First-principles data

We ran transition-state theory on r²SCAN+rVV10 on the reaction O-H* + GeH4 → O-GeH3* + H2 on amorphous HfO₂ surface with an OH density of 6.7 nm⁻² (1.19 nm² surface unit cell, gas-phase pressure of 10 Pa) (remark: this method missed its lab check on sticking probabilities; one patch of a glass that a learned potential made) and found that its log10 of the net rate per site in s⁻¹, ignoring competing reactions (150 °C) is -13.0, its log10 of the net rate per site in s⁻¹, ignoring competing reactions (250 °C) is -10.4, its log10 of the net rate per site in s⁻¹, ignoring competing reactions (350 °C) is -8.6 and its log10 of the net rate per site in s⁻¹, ignoring competing reactions (450 °C) is -7.3.
When the reaction C6H6N* + H* → aniline at a full inhibitor layer of aniline (bound by aniline + OH* → C6H6N* + H2O; 2.3 per nm²) on hydroxylated monoclinic ZrO2(-111), with 4.5 bridging OH per nm² (1.33 nm² cell) is calculated with transition-state theory on r²SCAN+rVV10 (remark: this method missed its lab check on layers' densities and losses), the log10 of the net rate per site in s⁻¹, ignoring competing reactions (150 °C) is -1.3, the log10 of the net rate per site in s⁻¹, ignoring competing reactions (250 °C) is 2.4, the log10 of the net rate per site in s⁻¹, ignoring competing reactions (350 °C) is 4.8 and the log10 of the net rate per site in s⁻¹, ignoring competing reactions (450 °C) is 6.6.
We ran transition-state theory on optB88-vdW//r²SCAN+rVV10 on the reaction O-H* + GeCl4 → O-GeCl3* + HCl on amorphous SiO2 with 4.1 OH per nm² (1.45 nm² cell, gas at 10 Pa) (remark: r2SCAN+rVV10 missed its lab check on sticking probabilities; a higher saddle may lie on the way; one patch of a glass that a learned potential made; the adsorbed and transition states count from slightly different forms of the surface; the slab has a lower form) and found that its log10 of the net rate per site in s⁻¹, ignoring competing reactions (150 °C) is -4.3, its log10 of the net rate per site in s⁻¹, ignoring competing reactions (250 °C) is -3.6, its log10 of the net rate per site in s⁻¹, ignoring competing reactions (350 °C) is -3.1 and its log10 of the net rate per site in s⁻¹, ignoring competing reactions (450 °C) is -2.7.
We ran transition-state theory on r²SCAN+rVV10 on the reaction O-H* + MoF6 → O-MoF5* + HF (with that O pulled off the surface in the product's settled form) on amorphous TiO₂ surface with an OH density of 4.1 nm⁻² (1.46 nm² surface unit cell, gas-phase pressure of 10 Pa) (remark: this method missed its lab check on sticking probabilities; a higher saddle may lie on the way; an unconfirmed saddle; one patch of a glass that a learned potential made; with estimated vibrations) and found that its log10 of the net rate per site in s⁻¹, ignoring competing reactions (150 °C) is 3.3, its log10 of the net rate per site in s⁻¹, ignoring competing reactions (250 °C) is 3.1, its log10 of the net rate per site in s⁻¹, ignoring competing reactions (350 °C) is 2.7 and its log10 of the net rate per site in s⁻¹, ignoring competing reactions (450 °C) is 2.4.
We ran transition-state theory on r²SCAN+rVV10 on the reaction [C5H7O2]* + Ru(EtCp)2 → EtCp* + [C5H7O2]Ru(EtCp) (Ru(EtCp)2 = bis(ethylcyclopentadienyl)ruthenium) at a full inhibitor layer of acetylacetone (enol) (bound by Hacac + NH2* → C5H7O2* + NH3; 3.4 per nm²), less one molecule per cell, on non-crystalline Si₃N₄ with 4.3 surface NH₂ and 4.3 surface NH per square nanometer (1.16 nm² surface unit cell, gas-phase pressure of 10 Pa) (remark: not checked against measurements; from a constrained structure, not a true saddle; its edge-sharing tetrahedra may be unusually reactive; one patch of a glass that a learned potential made; the final products' energy is unknown; the slab has a lower form; with estimated vibrations) and found that its log10 of the net rate per site in s⁻¹, ignoring competing reactions (150 °C) is -70.2, its log10 of the net rate per site in s⁻¹, ignoring competing reactions (250 °C) is -57.1 and its log10 of the net rate per site in s⁻¹, ignoring competing reactions (350 °C) is -48.1.
We ran transition-state theory on rev-vdW-DF2//r²SCAN+rVV10 on the reaction Ru(PhEt)(Et-chd) → Ru(PhEt)* + Et-chd* (Ru(PhEt)(Et-chd) = (1-ethyl-1,4-cyclohexadiene)(ethylbenzene)ruthenium) at a full inhibitor layer of bis(dimethylamino)dimethylsilane (bound by SiMe2(NMe2)2 → SiC6H17N2* + ½ H2; 1.9 per nm²), less one molecule per cell, on clean (0001) surface of ruthenium (1.57 nm² surface unit cell, gas-phase pressure of 10 Pa) (remark: not checked against measurements; a by-product's leaving isn't counted; its electronic state is in doubt; the product can fall back, so it assumes a further step that takes 1 s; with estimated vibrations) and found that its log10 of the net rate per site in s⁻¹, ignoring competing reactions (150 °C) is -0.8, its log10 of the net rate per site in s⁻¹, ignoring competing reactions (250 °C) is -1.8 and its log10 of the net rate per site in s⁻¹, ignoring competing reactions (350 °C) is -3.8.
When the reaction aniline → NHPh* + H* (by N-H scission) on amorphous InGaZnO₄ surface with an OH density of 6.9 nm⁻² (1.16 nm² surface unit cell, gas-phase pressure of 10 Pa) is calculated with transition-state theory on r²SCAN+rVV10 (remark: this method missed its lab check on sticking probabilities; one patch of a glass that a learned potential made; the product can fall back, so it assumes a further step that takes 1 s; the slab has a lower form; with estimated vibrations), the log10 of the net rate per site in s⁻¹, ignoring competing reactions (150 °C) is 0.7, the log10 of the net rate per site in s⁻¹, ignoring competing reactions (250 °C) is -2.0, the log10 of the net rate per site in s⁻¹, ignoring competing reactions (350 °C) is -3.9 and the log10 of the net rate per site in s⁻¹, ignoring competing reactions (450 °C) is -5.3.
When the reaction MoCl5 → MoCl4* + Cl* at a full inhibitor layer of acetylacetone (enol) (bound by Hacac → C5H7O2* + H*; 2.6 per nm²), less one molecule per cell, on clean (001) surface of C54-TiSi₂ (1.57 nm² surface unit cell, gas-phase pressure of 10 Pa) is calculated with transition-state theory on optB88-vdW//r²SCAN+rVV10 (remark: not checked against measurements; from a constrained structure, not a true saddle; other bonds change too; the inhibitors move aside, over an unknown barrier; the product can fall back, so it assumes a further step that takes 1 s; the slab has a lower form; with estimated vibrations), the log10 of the net rate per site in s⁻¹, ignoring competing reactions (250 °C) is 4.0, the log10 of the net rate per site in s⁻¹, ignoring competing reactions (400 °C) is 3.7 and the log10 of the net rate per site in s⁻¹, ignoring competing reactions (550 °C) is 3.4.
When the reaction [C2H3O2]* + Mo(MeCp)(CO)2(NO) → [C2H3O2]Mo(MeCp)(CO)(NO)* + CO (Mo(MeCp)(CO)2(NO) = dicarbonyl(methylcyclopentadienyl)(nitrosyl)molybdenum) at a full inhibitor layer of acetic acid (bound by AcOH → C2H3O2* + ½ H2; 7.4 per nm²) on clean (110) surface of tungsten (1.48 nm² surface unit cell, gas-phase pressure of 10 Pa) is calculated with transition-state theory on r²SCAN+rVV10 (remark: not checked against measurements; an unconfirmed saddle; with estimated vibrations), the log10 of the net rate per site in s⁻¹, ignoring competing reactions (150 °C) is -19.7, the log10 of the net rate per site in s⁻¹, ignoring competing reactions (250 °C) is -16.9 and the log10 of the net rate per site in s⁻¹, ignoring competing reactions (350 °C) is -15.0.
We ran transition-state theory on r²SCAN+rVV10 on the reaction [C2F3O2]* + Ru(tmm)(CO)3 → [C2F3O2]Ru(tmm)(CO)2* + CO (Ru(tmm)(CO)3 = tricarbonyl(trimethylenemethane)ruthenium) at a full inhibitor layer of CF3COOH (bound by CF3COOH → C2O2F3* + ½ H2; 5.6 per nm²), less one molecule per cell, on bare TiN(100) (1.78 nm² cell, gas at 10 Pa) (remark: not checked against measurements; from a constrained structure, not a true saddle; its electronic state is in doubt; the final products' energy is unknown; with estimated vibrations) and found that its log10 of the net rate per site in s⁻¹, ignoring competing reactions (150 °C) is -56.2, its log10 of the net rate per site in s⁻¹, ignoring competing reactions (250 °C) is -45.9 and its log10 of the net rate per site in s⁻¹, ignoring competing reactions (350 °C) is -38.9.
When the reaction Ru(dmbd)(CO)2* + H2 → Ru(dmbd)(CO)2(H2) (which leaves the surface) on amorphous Al2O3 with 7.2 OH per nm², carrying the product of Ru(dmbd)(CO)3 → Ru(dmbd)(CO)2* + CO (1.11 nm² cell, gas at 10 Pa) is calculated with transition-state theory on r²SCAN+rVV10 (remark: not checked against measurements; one patch of a glass that a learned potential made; the slab has a lower form), the log10 of the net rate per site in s⁻¹, ignoring competing reactions (150 °C) is -4.2, the log10 of the net rate per site in s⁻¹, ignoring competing reactions (250 °C) is -2.6, the log10 of the net rate per site in s⁻¹, ignoring competing reactions (350 °C) is -1.5 and the log10 of the net rate per site in s⁻¹, ignoring competing reactions (450 °C) is -0.7.
We ran transition-state theory on ωB97M-V//r²SCAN+rVV10 on the reaction MoOCl4* + H2 → MoHOCl3* + HCl on a-Ta₂O₅ (4.7 OH nm⁻²) with coadsorbed MoCl₄* + Cl* from MoCl₅ (one surface O abstracted by Mo in the relaxed structure) (1.27 nm² surface unit cell, gas-phase pressure of 10 Pa) (remark: not checked against measurements; one patch of a glass that a learned potential made; the precursor's own reaction is doubtful; the reference surface relaxed to a lower form; the slab has a lower form) and found that its log10 of the net rate per site in s⁻¹, ignoring competing reactions (150 °C) is -11.9, its log10 of the net rate per site in s⁻¹, ignoring competing reactions (250 °C) is -9.1, its log10 of the net rate per site in s⁻¹, ignoring competing reactions (350 °C) is -7.3 and its log10 of the net rate per site in s⁻¹, ignoring competing reactions (450 °C) is -5.9.